Simulation summary

With SevenNet-l3i5 (machine-learned potential), we obtain for MgCdTe2 (P-4m2) a volume of 35 Å³/atom.
With PBE0, we obtain for cadmium zinc sulfide (CdZn2S3) (P3m1) ((0001) in-plane biaxial strain of +2.4%, no out-of-plane cell relaxation) a calculated smallest direct gap of 3.020 eV.